Ti$_2$AuCu (P4mm) by PET-OMAD-S (machine-learned potential) → elastic constant C$_{44}$ 96.12 GPa, Poisson's ratio (Voigt–Reuss–Hill average) 0.296, polycrystalline longitudinal sound velocity 4.847 km s⁻¹, transverse sound velocity v$_t$ of the polycrystalline aggregate 2.609 km s⁻¹, elastic-constant Debye temperature T$_D$ 350.8 K
V$_2$CrTa$_3$C$_6$ (P$\bar{6}$) by PET-OMat-S (machine-learned potential) → elastic constant C$_{44}$ 127.1 GPa, maximum phonon frequency at Γ (simulation cell) 770.5 cm-1, formation energy referenced to the P$\bar{6}$ phases of VTaC$_2$ and CrTaC$_2$ -25.37 meV per atom, Poisson's ratio (Voigt–Reuss–Hill average) 0.329, polycrystalline longitudinal sound velocity 6.441 km s⁻¹, transverse sound velocity v$_t$ of the polycrystalline aggregate 3.255 km s⁻¹
TiW$_4$ (R$\bar{3}$m) by PET-OMat-S (machine-learned potential) → elastic constant C$_{44}$ 92.81 GPa
Ti3AlO6 (R3) by MACE-MPA-0 (machine-learned potential) → elastic constant C$_{44}$ 63.72 GPa, maximum phonon frequency at Γ (simulation cell) 612.8 cm-1, Poisson's ratio (Voigt–Reuss–Hill average) 0.370, polycrystalline longitudinal sound velocity 8.098 km s⁻¹, transverse sound velocity v$_t$ of the polycrystalline aggregate 3.675 km s⁻¹, elastic-constant Debye temperature T$_D$ 569.5 K
Mg2Zn3O5 (I-4m2) by SevenNet-l3i5 (machine-learned potential) → elastic constant C$_{44}$ 67.45 GPa
rhombohedral indium(III) oxide by SevenNet-l3i5 (machine-learned potential) → elastic constant C$_{44}$ 54.58 GPa, Poisson's ratio (Voigt–Reuss–Hill average) 0.330, polycrystalline longitudinal sound velocity 5.724 km s⁻¹, transverse sound velocity v$_t$ of the polycrystalline aggregate 2.883 km s⁻¹, elastic-constant Debye temperature T$_D$ 406.5 K
Si$_2$CSn (I$\bar{4}$2d) by LDA → elastic constant C$_{44}$ 105.6 GPa, maximum phonon frequency at Γ (simulation cell) 683.1 cm-1, Poisson's ratio (Voigt–Reuss–Hill average) 0.226, polycrystalline longitudinal sound velocity 6.917 km s⁻¹, transverse sound velocity v$_t$ of the polycrystalline aggregate 4.118 km s⁻¹, elastic-constant Debye temperature T$_D$ 536.2 K
Al$_4$AsSb$_3$ (R3m) by PET-OMAD-S (machine-learned potential) → elastic constant C$_{44}$ 25.82 GPa, Poisson's ratio (Voigt–Reuss–Hill average) 0.272, calculated Vickers hardness (empirical relation) 4.390 GPa, polycrystalline longitudinal sound velocity 4.734 km s⁻¹, transverse sound velocity v$_t$ of the polycrystalline aggregate 2.652 km s⁻¹, elastic-constant Debye temperature T$_D$ 291.1 K
CdZn$_4$Te$_5$ (R3m) by PET-OMAD-S (machine-learned potential) → elastic constant C$_{44}$ 18.29 GPa, Poisson's ratio (Voigt–Reuss–Hill average) 0.306, polycrystalline longitudinal sound velocity 3.581 km s⁻¹, transverse sound velocity v$_t$ of the polycrystalline aggregate 1.893 km s⁻¹, elastic-constant Debye temperature T$_D$ 204.6 K
Sc$_2$InAlN$_4$ (R$\bar{3}$m) by PET-OMat-S (machine-learned potential) → elastic constant C$_{44}$ 92.26 GPa, Poisson's ratio (Voigt–Reuss–Hill average) 0.265, polycrystalline longitudinal sound velocity 7.960 km s⁻¹, transverse sound velocity v$_t$ of the polycrystalline aggregate 4.501 km s⁻¹, elastic-constant Debye temperature T$_D$ 667.5 K
In2CS (P3m1) by PBE (remark: doubtful) → elastic constant C$_{44}$ 16.12 GPa, Poisson's ratio (Voigt–Reuss–Hill average) 0.302, polycrystalline longitudinal sound velocity 4.301 km s⁻¹, transverse sound velocity v$_t$ of the polycrystalline aggregate 2.289 km s⁻¹, elastic-constant Debye temperature T$_D$ 272.0 K
Zr3Si3N8 (R3) by PET-OMat-S (machine-learned potential) → elastic constant C$_{44}$ 79.96 GPa, maximum phonon frequency at Γ (simulation cell) 890.2 cm-1, Poisson's ratio (Voigt–Reuss–Hill average) 0.288, polycrystalline longitudinal sound velocity 7.289 km s⁻¹, transverse sound velocity v$_t$ of the polycrystalline aggregate 3.979 km s⁻¹, elastic-constant Debye temperature T$_D$ 576.4 K